formula, system, method, remark, result
bare (-111) surface of monoclinic HfO2, "C atom (in C4H10Ga; bonded to 3 H and C; 2.3 Å above the adsorbate-free surface's top heavy atom) of the adsorbed product of the step GaEt3 → GaEt2* + Et*, coverage 0.76 per nm²", HSE06 ΔSCF on r2SCAN+rVV10 geometries, "its lab check passed, but had no case like this; the product may have lower forms", "core-level C 1s binding energy (from the vacuum level of the adsorbate-free surface, calibrated to one measured line) 290.02 eV"
amorphous Al2O3 with 7.2 F per nm², "C atom (in CF; bonded to F, and to O and Al of the surface) of reacted CF2 (split into CF (on Al and O) and F (on Al)), coverage 0.90 per nm²", r2SCAN ΔSCF on r2SCAN+rVV10 geometries, "its lab check passed, but had no case like this; one small patch, and a learned potential made the glass; the surface is metastable, as it has a lower form; other products may be lower; less sure, as electrons probably drifted into a level that the hole pulls down", "core-level C 1s binding energy (from the vacuum level of the adsorbate-free surface, calibrated to one measured line) 295.84 eV"
bare Mo(110) surface, "C atom (in C8H20N2Si; bonded to H, N and C, and to 3 Mo of the surface) of reacted SiH2(NEt2)2 (split into C8H21N2Si (on Mo) and H (on Mo)), coverage 0.65 per nm²", RPBE ΔSCF on r2SCAN+rVV10 geometries, "its lab check passed, but had no case like this; other products may be lower", "core-level C 1s binding energy (from the Fermi level, calibrated to one measured line) 285.24 eV"
hydroxyl-terminated bixbyite In2O3(111) with 3.4 bridging OH groups per square nanometer, "C atom (in C2H3O2; bonded to 3 H and C) of the adsorbed product of the step OH* + AcOH → OAc* + H2O, coverage 0.56 per nm²", HSE06 ΔSCF on r2SCAN+rVV10 geometries, the product may have lower forms, "core-level C 1s binding energy (from the vacuum level of the adsorbate-free surface, calibrated to one measured line) 289.90 eV"
bare (010)-oriented β-Ga2O3 surface, "C atom (in C4F5; bonded to F and 2 C, and to O of the surface) of reacted hexafluorobutadiene (split into F (on Ga) and C4F5 (on Ga and O)), coverage 0.73 per nm²", r2SCAN ΔSCF on r2SCAN+rVV10 geometries, "its lab check passed, but had no case like this; the surface is metastable, as it has a lower form; other products may be lower", "core-level C 1s binding energy (from the vacuum level of the adsorbate-free surface, calibrated to one measured line) 294.27 eV"
amorphous InGaZnO4 surface with OH at an areal density of 6.9 nm⁻², "C atom (bonded to 3 H and C; one of 6 alike) of intact adsorbed SiH2(NHtBu)2, coverage 0.43 per nm²", r2SCAN ΔSCF on r2SCAN+rVV10 geometries, "its lab check passed, but had no case like this; one small patch, and a learned potential made the glass; the surface is metastable, as it has a lower form; a bond of the surface opens", "core-level C 1s binding energy (from the vacuum level of the adsorbate-free surface, calibrated to one measured line) 289.67 eV"
"SiO2(101) (α-cristobalite, single SiOH: 4.9 nm⁻²)", "C atom (in C5H5MgO3; bonded to H and 2 C; C-C 1.34 to 1.47 Å) of the adsorbed product of the step O-Mg(C5H5)* + O3 → O-Mg(C5H5O3)* (earlier: MgCp2 binds at O-H and loses Cp as CpH), coverage 0.61 per nm²", r2SCAN ΔSCF on r2SCAN+rVV10 geometries, "its lab check passed, but had no case like this; the product may have lower forms", "core-level C 1s binding energy (from the vacuum level of the adsorbate-free surface, calibrated to one measured line) 289.43 eV"
"Si3N4 (amorphous, 4.3 NH2 + 4.3 NH per nm²)", "C atom (in a molecule with no bond to the surface; bonded to H, O and 2 C) of intact adsorbed iPrOH, coverage 0.86 per nm²", PBEsol ΔSCF on r2SCAN+rVV10 geometries, "its lab check passed, but had no case like this; one small patch, and a learned potential made the glass; the surface is metastable, as it has a lower form", "core-level C 1s binding energy (from the vacuum level of the adsorbate-free surface, calibrated to one measured line) 290.78 eV"